[DFT (LDA)] Sn1 Ti1 Zr2 (space group P4/mmm, no. 123): density of states within about 0.4 eV of the Fermi level = 1.164 states/eV per atom, highest zone-centre vibration of the computed cell = 231.9 cm⁻¹
[MACE-MPA-0 (machine-learned potential)] CsSnI3 (space group I4/mcm) (remark: without LO-TO splitting): highest zone-center phonon = 106 cm⁻¹
[DFT-r2SCAN] Ca2HgZn3O6 (space group P3m1): density = 5.477 g/cm³, mean distance to the nearest neighbour = 2.035 Å, lattice constant a = 3.426 Å, lattice constant c = 17.09 Å, mean distance from the Ca site to its 4 nearest neighbours = 2.181 Å
[DFT-r2SCAN] As1 Ba1 F1 Mg1 (space group P4/nmm, no. 129): lowest optical phonon at the zone centre (negative if imaginary) = 65.69 cm⁻¹, mean lattice thermal conductivity at 300 K = 5.219 W/(m K), lattice thermal conductivity across the c axis at 300 K = 6.436 W/(m K), mean lattice thermal conductivity at 300 K with a single isotope of each element = 5.364 W/(m K)
[DFT-HSE06] NaBr3 (space group P-1): computed band gap = 3.03 eV
[BEEF-vdW] K1 S2 Sc1 (space group P-3m1, no. 164): formation energy = -1.82 eV per atom
[DFT-r2SCAN] N5 Sc3 Y2 (space group I4/mmm, no. 139): volume = 12.9 Å³ per atom
[DFT-r2SCAN] Al3GaSb3P (space group R3m): hole mass (harmonic mean over directions) = 0.216 m_e, highest zone-centre vibration of the computed cell = 369.1 cm⁻¹, energy of mixing from Ga4Sb3P and Al4Sb3P in the P-43m structure = 2.597 meV/atom
[MS2] Al1 Sc1 Zr2 (space group P4/mmm, no. 123) (remark: doubtful: it includes the strain energy of another functional's geometry): formation energy = -0.27 eV per atom
[vdW-DF2] Ge2 Mg1 (space group R-3m, no. 166): density of states within about 0.2 eV of the Fermi level = 0.277 states/eV per atom, mean Fermi velocity = 7.272 10⁵ m/s
[PET-OMAD-S (machine-learned potential)] ordered GaP₀.₂As₀.₂Sb₀.₆ (space group R3m, no. 160), +1.6% biaxial strain in (10-10), no Poisson relaxation: lowest optical phonon at the zone centre (negative if imaginary) = 34.40 cm⁻¹
[DFT-r2SCAN] AgH₃N₃C₃O₃Cl (space group R3m, no. 160): lowest optical phonon at the zone centre (negative if imaginary) = 17.12 cm⁻¹, mean electronic relative permittivity = 2.670, long-wavelength refractive index (mean over directions) = 1.634, birefringence (extraordinary less ordinary index) = -0.228
[vdW-DF-cx] cubic BN (remark: doubtful: it includes the strain energy of another functional's geometry): formation energy = -1.38 eV per atom; vs expt.: formation enthalpy = -266.1 kJ/mol, or -1.379 eV/atom (cubic (c-BN), 298 K)
[DFT-PBEsol] GaN (space group R3m), +1.6% biaxial strain in the (0001) plane, other dimensions held: energy relative to the unstrained cell = 8.315 meV/atom, mean in-plane stress, positive in tension = 7.065 GPa
[DFT-r2SCAN] Br2 Ca1 I2 Rb2 (space group I4/mmm, no. 139) (remark: doubtful): hole mass (harmonic mean over directions) = 1.747 m_e
[optB88-vdW] Ni1 Sb2 (space group Fm-3m, no. 225), with the lattice vectors of PtSb₂: lowest optical phonon at the zone centre (negative if imaginary) = 79.46 cm⁻¹